We ran hybrid DFT (HSE06) on LiSrSeI in R-3m and found that its theoretical monolayer band gap is 4.11 eV.

When AgCl8Mg3 in C2/m is calculated with hybrid DFT (HSE06), the theoretical monolayer band gap is 1.45 eV.

We ran hybrid DFT (HSE06) on GaSb3Se6 in Cmc21 and found that its theoretical monolayer band gap is 1.78 eV.

When Mn3PSe8 in R-3m is calculated with hybrid DFT (HSE06), the theoretical monolayer band gap is 0.00 eV.

When CuP15 in P-1 is calculated with r²SCAN+rVV10, the theoretical monolayer band gap is 1.61 eV and the theoretical minimum direct band gap of the monolayer is 1.62 eV.

We ran hybrid DFT (HSE06) on Ni3(PO4)2·8H2O in C2/m and found that its theoretical monolayer band gap is 4.69 eV.

We ran r²SCAN+rVV10 on IrI2Cl in C2/m and found that its theoretical monolayer band gap is 1.77 eV, its theoretical minimum direct band gap of the monolayer is 1.89 eV and its theoretical monolayer bandgap with SOC is 1.69 eV.

We ran r²SCAN+rVV10 on SbBO3 in P-1 and found that its theoretical monolayer band gap is 4.04 eV, its theoretical minimum direct band gap of the monolayer is 4.46 eV and its theoretical monolayer bandgap with SOC is 4.02 eV.

When Ni2CrSe6 in C2/m is calculated with r²SCAN+rVV10, the theoretical monolayer band gap is 0.00 eV.

We ran hybrid DFT (HSE06) on TiTeSe4 in C2/m and found that its theoretical monolayer band gap is 0.70 eV.

We ran hybrid DFT (HSE06) on C13H12Br2N4OPb in P-1 and found that its theoretical monolayer band gap is 2.83 eV.

When Ge4SeS3 in P-1 is calculated with hybrid DFT (HSE06), the theoretical monolayer band gap is 2.34 eV.